Within r2SCAN, TaMn12 [Fmm2] is found to have a DOS at the Fermi level (SOC included) of 0.63 per eV per atom and a cohesive energy per atom with spin-orbit coupling (SOC) of 3.44 eV/atom.
Within r2SCAN, the Hf-Ni-Zn compound HfNi<sub>15</sub>Zn<sub>4</sub> [P4/mmm] is found to have a DOS at the Fermi level (SOC included) of 0.61 per eV per atom and a cohesive energy per atom with spin-orbit coupling (SOC) of 4.20 eV/atom.
Within r2SCAN, Ag<sub>13</sub>Sb<sub>2</sub> (silver antimonide) [P-1] is found to have a DOS at the Fermi level (SOC included) of 0.27 per eV per atom.
Within r2SCAN, the Ti-Ir-Cu compound Ti<sub>2</sub>IrCu [Fm-3m] is found to have a DOS at the Fermi level (SOC included) of 1.01 per eV per atom and a cohesive energy per atom with spin-orbit coupling (SOC) of 5.45 eV/atom.
Ru<sub>2</sub>TaGe (ruthenium tantalum germanide) [I4/mmm] was studied in r2SCAN, where its DOS at the Fermi level (SOC included) equals 0.34 per eV per atom.
Sr2Ir2In3 [C2/m] was studied in r2SCAN, where its DOS at the Fermi level (SOC included) equals 0.40 per eV per atom.
Within r2SCAN, Ag5Au6Zn [Cmmm] is found to have a DOS at the Fermi level (SOC included) of 0.28 per eV per atom.
Within r2SCAN, HfV<sub>2</sub>B<sub>4</sub> (hafnium vanadium boride) [Immm] is found to have a DOS at the Fermi level (SOC included) of 0.18 per eV per atom and a cohesive energy per atom with spin-orbit coupling (SOC) of 6.61 eV/atom.